crystal; space group; case; method; remark; result
α-cristobalite SiO2(101) slab bearing 4.9 single silanols (≡Si-OH) per square nanometer of surface; -; "band of the O-H stretch of hydrogen-bonded OH bonded to Si (the higher in wavenumber of 2 such; one mode per cell) at the reacting site after the step Ge-O-H* + Hf(NMe2)4 → Ge-O-Hf(NMe2)3* + HNMe2 (earlier: GeCl4 binds at O-H and loses Cl as HCl, then H2O replaces the grafted group's Cl with OH, releasing HCl (three times)), 1.6 nm² per periodic cell"; GGA-PBEsol; "not checked against measurements; the product may have lower forms; rough, from few k-points"; in-plane IR intensity per cell (x + y) 1800 km/mol
model 3 of the SiO2/Si(001) interface; -; Si dangling bond (backed by three Si, a centre of the Pb family) near the interface, 0.9 Å into the Si from interface 1, total charge 0, reaction: Si-H + HF → Si-F + H2; RPBE; "one path at one site in one model; the products have a lower arrangement; not checked against measurements"; relative energy of the final state (zero = neutral passivated site alone + HF gas) -0.19 eV
a-In–Ga–Zn–O with cation ratio In:Ga:Zn = 1:3:6; -; "O atom (neighbours Ga at 1.82 Å (which has 4 O), Zn at 1.91 Å (4 O), In at 2.17 Å (5 O); 2.77 Å from the defect) at interstitial H (charge -1; as H on metal; nearest metals In at 1.8 Å, Zn at 1.9 Å, Zn at 2.5 Å, Zn at 3.0 Å and Zn at 3.0 Å)"; LAK ΔSCF on r²SCAN geometries; "not checked against measurements; a learned potential made the glass; usually not the lowest form at this charge; without the cell's charged background, about 0.2 eV higher per unit of positive charge"; O 1s core-level binding energy shift relative to the O average in the defect-free film -0.35 eV
rutile SnO2; P42/mnm; Ag on Sn's site, charge 0, spin 1/2, about C2h symmetry, nucleus: O with 1 Ag at 2.03 Å and 2 Sn at 2.07 to 2.09 Å, 2.03 Å from the atom with the most spin, mean of 2 alike; r²SCAN on HSE06 geometries; in a test radical the isotropic part was over 25% off the all-electron value; "isotropic hyperfine interaction with the oxygen-17 nucleus -17.0 MHz; anisotropic ¹⁷O hyperfine coupling constant b (A∥ = a + 2b) -6.18 MHz"
bare Ru(0001) surface; -; "surface Ru atom (bonded to 9 Ru, and to O of the adsorbate; 0.1 Å above the adsorbate-free surface's top heavy atom; one of 3 alike) beside intact adsorbed Hf(OtBu)4, coverage 0.63 × 10¹⁴ cm⁻²"; PBEsol ΔSCF on r²SCAN+rVV10 geometries; its lab check passed, but had no case like this; "Ru 3d5/2 binding energy (referenced to the Fermi level, calibrated to one measured line) 279.86 eV; Ru 3d5/2 binding energy shift relative to the substrate peak -0.13 eV"
polar Pca2₁ phase of ZrO2 with 6.25 cat.% Mg and compensating vacancies on 3.12% of O sites; -; lattice-matched to the polar phase's (001) plane under +2% biaxial strain, own minimum-energy orientation, cation disorder from a single Zr30Mg2O62 SQS; HSE06 on r²SCAN+rVV10 geometries; not checked against measurements; "top of the occupied states relative to that of the polar orthorhombic Pca2_1 film, anion-aligned -0.01 eV; CBM relative to the polar Pca21 film's CBM, anion-aligned -0.02 eV"
Cl on N's site beside Cl on N's site in free-standing monolayer h-BN; -; -; r²SCAN+rVV10; "the same atoms are lower as another defect; such values missed their lab check"; "acceptor level (-/0) above Ev 4.06 eV; (0/-1) charge transition level relative to the vacuum level -1.98 eV"
encounter complex of TiF4 and CH3C(O)OH in the gas-phase protolysis yielding Ti(CH3C(O)O)F3 and HF; -; singlet state; PW6B95-D3(BJ)//ωB97X-D3(BJ); not checked against measurements; relative enthalpy ΔH at 298 K (isolated reactants taken as zero) -65.8 kJ/mol